According to r²SCAN, a neutral B vacancy in Fe7NiB4 [Amm2] (36-atom cell) has an average outward displacement of the defect's nearest neighbors of -0.015 angstrom and a maximum host-atom displacement of 0.087 angstrom.
At the r²SCAN level, neutral V_Mg in Mg3Sc3Rh2 [P-62m] (24-atom simulation cell) shows an average outward displacement of the defect's nearest neighbors of -0.004 angstrom and a maximum host-atom displacement of 0.168 angstrom.